First-principles data

Crystal; Space group; Case; Method; Remark; Substitution energy [eV]
Ti3NbRu3Co; Amm2; Mn substituting for Co, 1 in 4; DFT (LDA); doubtful: it includes the strain energy of another functional's geometry; -0.3
tetragonal MoGe₂; -; Nb incorporated on the Mo sublattice, 1 out of 9; DFT-PBEsol; -; -0.4
RbKSb2S4; C2; Sn substituting for Sb (site 2 of 2), 1 in 8; DFT-r2SCAN; -; 0.3
Pb₃AgLa₅; P6₃/mcm, hexagonal; Sr incorporated on the La sublattice (14-fold site), 1 out of 20; r2SCAN+SOC; doubtful: it includes the strain energy of another functional's geometry; 0.1
BiPd₂Te₃; P-3m1, trigonal; I incorporated on the Te sublattice, 1 out of 18; optB88-vdW; doubtful: it includes the strain energy of another functional's geometry; 0.0
chalcopyrite MgSiP₂; -; Ge incorporated on the P sublattice, 1 out of 20; vdW-DF2; doubtful: it includes the strain energy of another functional's geometry; 1.9
Fe₁₃Ge₃; Pm-3m, cubic; Au incorporated on the Fe sublattice (site 2 of 4), 1 out of 26; DFT-r2SCAN; -; 1.4
Ni₂Pd₂GeSi; P4mm, tetragonal; Au incorporated on the Ni sublattice, 1 out of 8; DFT-HSE06; -; 1.9